compound  symmetry  functional  result
Br6Cs2RbSc  Pmmn, no. 59  r²SCAN+rVV10  VB1–VB2 splitting 0.00 eV
AlLi5S4  Pmmn, no. 59  r²SCAN shifted to the HSE06 gap  n_a(589 nm) 1.99; b-axis refractive index at 589 nm 2.02; refractive index along the c axis at 589 nm 1.98
IrNi14Ru  Amm2, no. 38  DFT-r2SCAN  shortest Ni–Ni bond length 2.46 angstrom; nearest-neighbour bond length d(Ni–Ir) 2.49 angstrom; nearest-neighbour bond length d(Ni–Ru) 2.49 angstrom
defect chalcopyrite Al2HgSe4  I-4, no. 82  r²SCAN shifted to the HSE06 gap  n(E ⊥ c) at 589 nm 2.76; refractive index along the c axis at 589 nm 2.67
C3H8NO5P  P21/c  r²SCAN+rVV10  carbon 2p occupation number per atom 2.6; mean energy of the filled carbon 2p states measured from the valence band edge -4.78 eV; hydrogen 1s occupation number per atom 0.6; mean energy of the filled hydrogen 1s states measured from the valence band edge -5.73 eV; phosphorus 3p occupation number per atom 1.3; mean energy of the filled phosphorus 3p states measured from the valence band edge -4.92 eV
C18H21O6P  P1, no. 1  r²SCAN+rVV10  calculated smallest valence-to-conduction band separation at the same k-point 4.13 eV
Ga4La2Pt3Zn  P-4m2, no. 115  DFT-r2SCAN  bare plasma frequency ω_pl 4.34 eV; rms electron group velocity at E_F 4.97 ×10⁵ m/s; ρ_0 × λ 13.8 ×10⁻¹⁶ Ω m²; lowest plasma frequency ω_p 2.57 eV; maximum plasma frequency 4.99 eV; ρλ along the most favorable axis 10.6 ×10⁻¹⁶ Ω m²
NiAsTe4  P2/m  r²SCAN+rVV10  unscreened intraband plasma energy 3.32 eV; minimum Drude plasma frequency over polarization directions 3.19 eV; lowest plasmon frequency 17.99 eV; solar absorptance of an opaque sample 42 %; T_lum (film thickness 10 nm) 21 %; hyperbolic spectral bandwidth Δ(ħω) 0.00 eV
Au12Si7Y2  P-3, no. 147  DFT-r2SCAN  mean Bader basin volume V_Bader of Y 15.9 Å^3; mean Bader basin volume V_Bader of Au 21.5 Å^3; mean Bader basin volume V_Bader of Si 12.7 Å^3
O8Te3Zn2  C2/c, no. 15  r²SCAN shifted to the HSE06 gap  E_onset (direct absorption, α = 1/μm) 4.75 eV; calculated absorption onset relative to the band gap 0.00 eV; E_onset (direct absorption, α = 10/μm) 5.08 eV; α at 589 nm (direct transitions only) 0.00 per μm; maximum theoretical PV efficiency for a 0.5-micrometer-thick absorber (direct absorption only) 0.0 %
Ba3CaNp2O9  C2  r²SCAN+U  calculated energy band gap 1.73 eV
F6K2MgNi  P4/mmm, no. 123  DFT-HSE06  calculated energy band gap 6.38 eV
La2Ni4CuSi3  P-4m2  DFT-r2SCAN  C11 211 GPa; C12 64.4 GPa; C13 107 GPa; C33 175 GPa; C44 60.4 GPa; C66 21.3 GPa
Ca4CuAgN2  Amm2  DFT-r2SCAN  nearest-neighbour bond length d(Ca–N) 2.38 angstrom; nearest-neighbour bond length d(Cu–Ag) 2.69 angstrom
Pd3Ga2  I4/mmm  DFT-r2SCAN  Bader partial charge averaged over Pd sites -0.43 e; Bader partial charge averaged over Ga sites 0.65 e
Ga6Hf10N  P-31m, no. 162  DFT-r2SCAN  C11 256 GPa; C12 107 GPa; C13 78.9 GPa; C33 212 GPa; C44 79.0 GPa; C15 16.8 GPa